Calculated properties

Task: estimate the DFT (r2SCAN) result for a Ga atom (bonded to 4 O; 2.92 Å from the defect) at an O vacancy (charge +2; the missing O was bonded to 2 In and 1 Ga; nearest metals In at 2.3 Å, Ga at 2.9 Å, In at 3.0 Å, Ga at 3.7 Å and Ga at 3.8 Å) in amorphous InGaZnO4 (remark: such values missed their lab check; a learned potential made the glass).
Answer: ⁷¹Ga NMR quadrupolar coupling parameter C_Q 19.1 MHz and asymmetry ηQ of the quadrupole coupling tensor 0.57

Q: What does HSE06 on r2SCAN geometries give for a Ga atom (bonded to 4 O; 3.34 Å from the defect) at interstitial H (charge -1; as H on metal; nearest metals Ga at 1.5 Å, Ga at 2.9 Å, Ga at 2.9 Å, Ga at 3.0 Å and Ga at 3.3 Å) in amorphous Ga2O3 (remark: such values missed their lab check; a learned potential made the glass; usually not the lowest form at this charge)?
A: The ⁷¹Ga NMR quadrupolar coupling parameter C_Q is 25.5 MHz.

Q: What does HSE06 on r2SCAN geometries give for a Ga atom (bonded to 5 O at 1.86 to 2.06 Å) (the 3rd highest in coupling of 3 such) in amorphous In-Ga-Zn oxide (In:Ga:Zn = 2:2:1) (defect-free, quenched sample 5) (remark: such values missed their lab check; a learned potential made the glass; the sign means little, as η is near 1)?
A: The ⁷¹Ga NMR quadrupolar coupling parameter C_Q is -13.1 MHz.

Task: estimate the DFT (r2SCAN) result for a Ga atom (bonded to 4 O; 2.56 Å from the defect) at interstitial H (charge +1; as a hydroxyl; nearest metals In at 2.4 Å, In at 2.5 Å, Ga at 2.6 Å, In at 2.8 Å and In at 3.0 Å) in amorphous mixed oxide of indium, gallium and zinc in the atomic proportions 2:1:1 (remark: such values missed their lab check; a learned potential made the glass).
Answer: ⁷¹Ga NMR quadrupolar coupling parameter C_Q -17.0 MHz and asymmetry ηQ of the quadrupole coupling tensor 0.10

Task: estimate the LAK on r2SCAN geometries result for a Ga atom (bonded to 5 O at 1.88 to 2.07 Å) in a-InGaO (In:Ga = 1:2) (quenched, defect-free, sample ID 1) (remark: such values missed their lab check; a learned potential made the glass).
Answer: ⁷¹Ga NMR quadrupolar coupling parameter C_Q 23.8 MHz

Task: estimate the LAK on r2SCAN geometries result for a Ga atom (bonded to 5 O at 1.84 to 2.25 Å) in a-GaZnO (Ga:Zn = 5:1) (quenched, defect-free, sample ID 1) (remark: such values missed their lab check; a learned potential made the glass).
Answer: ⁷¹Ga NMR quadrupolar coupling parameter C_Q 17.2 MHz

Q: What does HSE06 on r2SCAN geometries give for a Ga atom (bonded to 4 O; 3.36 Å from the defect) at interstitial H (charge -1; as H on metal; nearest metals Ga at 1.6 Å, Ga at 2.5 Å, In at 2.7 Å, Ga at 2.9 Å and Ga at 3.4 Å) in amorphous mixed oxide of indium, gallium and zinc in the atomic proportions 1:4:1 (remark: such values missed their lab check; a learned potential made the glass; usually not the lowest form at this charge)?
A: The ⁷¹Ga NMR quadrupolar coupling parameter C_Q is -15.0 MHz.

Task: estimate the LAK on r2SCAN geometries result for a Ga atom (bonded to 4 O; 3.04 Å from the defect) at interstitial H (charge +1; as a hydroxyl; nearest metals Zn at 2.3 Å, In at 2.6 Å, In at 2.7 Å, In at 2.7 Å and Zn at 3.0 Å) in amorphous mixed oxide of indium, gallium and zinc in the atomic proportions 5:1:3 (remark: such values missed their lab check; a learned potential made the glass).
Answer: ⁷¹Ga NMR quadrupolar coupling parameter C_Q -18.2 MHz

Task: estimate the LAK on r2SCAN geometries result for a Ga atom (bonded to 4 O; 3.44 Å from the defect) at an O vacancy (charge 0; the missing O was bonded to 1 In, 1 Ga and 2 Zn; nearest metals Ga at 1.5 Å, Zn at 1.5 Å, Zn at 2.3 Å, In at 2.7 Å and Ga at 3.4 Å) in amorphous mixed oxide of indium, gallium and zinc in the atomic proportions 1:3:2 (remark: such values missed their lab check; a learned potential made the glass; the sign means little, as η is near 1).
Answer: ⁷¹Ga NMR quadrupolar coupling parameter C_Q 16.3 MHz